Calculated properties

reaction WOF4(g) + H2(g) + 4/3 NH3(g) → W(s) + 2/3 N2(g) + H2O(g) + 4 HF(g) by CCSD(T) with measured sublimation enthalpies => reaction enthalpy at 298 K 2.11 eV
the reaction Ni(tmeda)Cl2(g) + chd(g) → Ni(s) + tmeda(g) + C6H6(g) + 2 HCl(g), chd: 1,3-cyclohexadiene, tmeda: tetramethylethylenediamine by ωB97M-V with measured sublimation enthalpies (remark: this method missed its lab check) => reaction enthalpy at 298 K 0.91 eV